DFT results

We ran dielectric-dependent range-separated hybrid r²SCAN on Se-substitutional Mn in freestanding ML 2H-WSe2 and found that its stable charge state at midgap Fermi level is 0.00 e, its upper limit of the stable charge-state range is 1 e and its minimum stable defect charge q_min is -1 e.
When an adatom of Pd on free-standing monolayer 1T-SnS2 is calculated with rev-vdW-DF2, the stable charge state at midgap Fermi level is 0.00 e.
We ran HSE06 on an adatom of Y on free-standing monolayer h-BN (remark: a further charge may be stable) and found that its stable charge state at midgap Fermi level is 0.00 e, its upper limit of the stable charge-state range is 1 e and its minimum stable defect charge q_min is -1 e.
We ran rev-vdW-DF2 on interstitial Hf inside the layer in free-standing monolayer 1T-HfSe2 (remark: a further charge may be stable) and found that its stable charge state at midgap Fermi level is 1 e.
We ran dielectric-dependent range-separated hybrid r²SCAN on Mo-substitutional Hf in freestanding ML 2H-MoSe2 and found that its stable charge state at midgap Fermi level is -1 e, its upper limit of the stable charge-state range is 1 e and its minimum stable defect charge q_min is -2 e.
We ran dielectric-dependent range-separated hybrid r²SCAN on Cd-for-Sn substitution in a freestanding 1T-phase SnSe2 monolayer (remark: a charge is only barely stable) and found that its stable charge state at midgap Fermi level is 0.00 e, its upper limit of the stable charge-state range is 2 e and its minimum stable defect charge q_min is -2 e.
We ran dielectric-dependent range-separated hybrid r²SCAN on Ta-for-Pt substitution in a freestanding 1T-phase PtSe2 monolayer and found that its stable charge state at midgap Fermi level is 1 e, its upper limit of the stable charge-state range is 1 e and its minimum stable defect charge q_min is -1 e.
We ran r²SCAN+rVV10 on Mo-substitutional Ga in freestanding ML 2H-MoS2 and found that its stable charge state at midgap Fermi level is 0.00 e.
When an adatom of H on free-standing monolayer WS2 (2H) under 4% biaxial tension is calculated with rev-vdW-DF2, the stable charge state at midgap Fermi level is 1 e.
We ran HSE06 on Ni on Se's site in free-standing monolayer InSe and found that its stable charge state at midgap Fermi level is 0.00 e, its upper limit of the stable charge-state range is 1 e and its minimum stable defect charge q_min is -1 e.
When Te-substitutional P in freestanding ML 2H-MoTe2 is calculated with HSE06 (remark: a charge is only barely stable), the stable charge state at midgap Fermi level is -1 e, the upper limit of the stable charge-state range is 1 e and the minimum stable defect charge q_min is -1 e.
When O_ad on the Se-terminated surface of free-standing monolayer MoSSe (Janus 2H) is calculated with rev-vdW-DF2, the stable charge state at midgap Fermi level is 0.00 e.
We ran dielectric-dependent range-separated hybrid r²SCAN on Janus 2H WSSe monolayer (no substrate) with substitutional S_W and found that its stable charge state at midgap Fermi level is 0.00 e, its upper limit of the stable charge-state range is 1 e and its minimum stable defect charge q_min is -1 e.
We ran r²SCAN+rVV10 on O_S in free-standing puckered monolayer GeS and found that its stable charge state at midgap Fermi level is 0.00 e.
When Cr-for-Zr substitution in a freestanding 1T-phase ZrSe2 monolayer is calculated with dielectric-dependent range-separated hybrid r²SCAN, the stable charge state at midgap Fermi level is -1 e, the upper limit of the stable charge-state range is 0.00 e and the minimum stable defect charge q_min is -1 e.
We ran rev-vdW-DF2 on Cu-for-Zr substitution in a freestanding 1T-phase ZrS2 monolayer (remark: a further charge may be stable) and found that its stable charge state at midgap Fermi level is -1 e.